Simulation summary

Within PBEsol, tetragonal TiIr2In (110) (P4/mmm) (8.4 Å slab) is found to have a surface energy of 2.02 J/m².

trigonal Ni2H (10-10) (P-3m1) (10.9 Å slab) was studied in PBEsol, where its density of states within about 0.2 eV of the Fermi level equals 1.283 states/eV per atom, its spin polarisation near the Fermi level equals -56.93 % and its largest spin moment on one atom equals 0.464 μB.

Ca_Na in tetragonal CsNa2TaS4 (I-42m) (1 of 8 replaced) was studied in PBEsol, where its calculated widest gap near the Fermi level equals 2.653 eV and its calculated gap between filled and empty levels equals 0.000 eV.

Neutral Vac_Br in tetragonal K3OBr (P4/mbm) (30 atoms per supercell) was studied in r2SCAN, where its net spin moment of the cell equals 1 μB and its largest spin moment on one atom equals 0.014 μB.

hexagonal Ni2AuIn (P6mm) was studied in PET-OMat-S (machine-learned potential), where its elastic constant C44 equals 36.45 GPa, its Poisson's ratio (Hill average) equals 0.343, its longitudinal speed of sound in a polycrystal equals 3.873 km/s, its transverse speed of sound in a polycrystal equals 1.895 km/s and its elastic Debye temperature equals 248.0 K.

Sc_Ti (site 1 of 3) in trigonal Ti3Ta4NbC4 (P3m1) (16.7% Sc doping) was studied in r2SCAN, where its density of states within about 0.4 eV of the Fermi level equals 0.612 states/eV per atom.

Within SevenNet-l3i5 (machine-learned potential), neutral Vac_Au in hexagonal Ba2AgAuSb2 (P-6m2) (24-atom simulation cell, with respect to the elemental phases) is found to have a formation energy of 0.75 eV.

Within r2SCAN, half-Heusler ZrRuSb (110) (19.9 Å slab) is found to have a surface energy of 1.45 J/m².

A neutral P vacancy (site 3 of 5) in Mo8P5 (Pm) (26-atom cell) was studied in r2SCAN+SOC, where its density of states within about 0.4 eV of the Fermi level equals 0.612 states/eV per atom.

tetragonal RbKBrI (110) (P4/mmm) (10.4 Å slab) was studied in r2SCAN, where its mean distance to the nearest neighbour equals 3.463 Å, its distance between the film's outermost nuclei equals 7.147 Å and its shortest distance between two atoms equals 3.407 Å.

Within r2SCAN, hexagonal LaPdPb (10-10) (P-62m) (13.4 Å slab) is found to have a work function of 2.88 eV.

La8Pt2Se2TeS3 (C2/m) was studied in r2SCAN, where its mean distance from S to its 6 nearest neighbours equals 3.017 Å and its mean distance from Te to its 6 nearest neighbours equals 3.161 Å.

SiGeC4N8 (P-43m) was studied in G0W0+BSE, where its binding energy of the lowest direct exciton equals 2.191 eV and its refractive index at 589 nm with excitons equals 1.695.

monoclinic CuAlSeTe (Cc) was studied in HISS, where its calculated band gap equals 2.68 eV.

Within r2SCAN+rVV10, a neutral In vacancy (6-fold site) in In3Ga3S8 (Imm2) (28-atom cell) is found to have a density of states within about 0.4 eV of the Fermi level of 0.109 states/eV per atom.

Within AM05, S_F (site 1 of 2) in rhombohedral Li5HF4 (R-3m) (1 of 16 replaced) is found to have a calculated widest gap near the Fermi level of 4.084 eV and a calculated gap between filled and empty levels of 0.000 eV.